Calculated properties

| formula | symmetry | system | functional | remark | result |
|---|---|---|---|---|---|
| AuSbSe2 | R-3m, No. 166 | - | PET-OMat-S (machine-learned potential) | - | elastic modulus C11 87.51 GPa; elastic modulus C12 65.04 GPa; elastic modulus C13 53.74 GPa; elastic modulus C33 74.40 GPa; elastic modulus C44 -2.19 GPa |
| Al8HfTi3 | P3m1, No. 156 | - | DFT (PBEsol) | doubtful | phonon-limited basal-plane resistivity at 300 K 42.26 uOhm cm; phonon contribution to the c-axis resistivity at 300 K 30.63 uOhm cm; electron-phonon coupling constant λ 0.139; electron mean free path λ (300 K) 11.96 nm |
| Ni2CoFe | P4/mmm, No. 123 | (001)-plane biaxial strain: -1% | r2SCAN meta-GGA | - | electronic DOS in a window of about ±0.2 eV centered on the Fermi energy 0.575 states/eV per atom; mean Fermi speed 4.081 10⁵ m/s; near-EF spin polarization -51.72 %; max. atomic spin moment ms 3.030 μ_B; strain energy Es 2.183 meV/atom; mean in-plane normal stress in the tension-positive convention -3.458 GPa |
| Al3InSb2P2 | P3m1, No. 156 | +1% [1-100] uniaxial strain | DFT (PBEsol) | without LO-TO splitting | highest phonon wavenumber at q = 0 (without LO–TO splitting) 420 cm-1 |